Calculated properties

r²SCAN+rVV10 run on amorphous Zr53Hf47 oxide (remark: a learned potential made the glass) finished: specific heat capacity in the harmonic approximation at 100 K = 0.138 J/(g K), specific heat capacity in the harmonic approximation at 150 K = 0.212 J/(g K), specific heat capacity in the harmonic approximation at 200 K = 0.271 J/(g K), specific heat capacity in the harmonic approximation at 250 K = 0.314 J/(g K), specific heat capacity in the harmonic approximation at 300 K = 0.345 J/(g K), specific heat capacity in the harmonic approximation at 400 K = 0.385 J/(g K)
r²SCAN+rVV10 run on amorphous Zn0.7Sn0.3O1.3 (remark: a learned potential made the glass) finished: specific heat capacity in the harmonic approximation at 500 K = 0.510 J/(g K), specific heat capacity in the harmonic approximation at 600 K = 0.525 J/(g K)
r2SCAN run on amorphous Ti32Zr26W24B18 (remark: a learned potential made the glass) finished: specific heat capacity in the harmonic approximation at 500 K = 0.279 J/(g K), specific heat capacity in the harmonic approximation at 600 K = 0.283 J/(g K)
r2SCAN run on amorphous B31Mo12W57 (remark: a learned potential made the glass) finished: specific heat capacity in the harmonic approximation at 100 K = 0.103 J/(g K), specific heat capacity in the harmonic approximation at 150 K = 0.132 J/(g K), specific heat capacity in the harmonic approximation at 200 K = 0.152 J/(g K), specific heat capacity in the harmonic approximation at 250 K = 0.165 J/(g K), specific heat capacity in the harmonic approximation at 300 K = 0.175 J/(g K), specific heat capacity in the harmonic approximation at 400 K = 0.187 J/(g K)
r2SCAN run on amorphous N36Ti42Zr22 (remark: a learned potential made the glass) finished: specific heat capacity in the harmonic approximation at 100 K = 0.200 J/(g K), specific heat capacity in the harmonic approximation at 150 K = 0.301 J/(g K), specific heat capacity in the harmonic approximation at 200 K = 0.370 J/(g K), specific heat capacity in the harmonic approximation at 250 K = 0.418 J/(g K), specific heat capacity in the harmonic approximation at 300 K = 0.450 J/(g K), specific heat capacity in the harmonic approximation at 400 K = 0.488 J/(g K)
r²SCAN+rVV10 run on amorphous Ta0.6Nb0.23La0.17O2.33 (remark: a learned potential made the glass) finished: specific heat capacity in the harmonic approximation at 500 K = 0.386 J/(g K), specific heat capacity in the harmonic approximation at 600 K = 0.399 J/(g K)
r2SCAN run on amorphous Pd0.4Cu0.3P0.2Ni0.1 (remark: a learned potential made the glass) finished: specific heat capacity in the harmonic approximation at 500 K = 0.330 J/(g K), specific heat capacity in the harmonic approximation at 600 K = 0.332 J/(g K)
r²SCAN+rVV10 run on amorphous Al0.6Ba0.4O1.3 (remark: a learned potential made the glass) finished: specific heat capacity in the harmonic approximation at 100 K = 0.209 J/(g K), specific heat capacity in the harmonic approximation at 150 K = 0.293 J/(g K), specific heat capacity in the harmonic approximation at 200 K = 0.360 J/(g K), specific heat capacity in the harmonic approximation at 250 K = 0.413 J/(g K), specific heat capacity in the harmonic approximation at 300 K = 0.454 J/(g K), specific heat capacity in the harmonic approximation at 400 K = 0.510 J/(g K)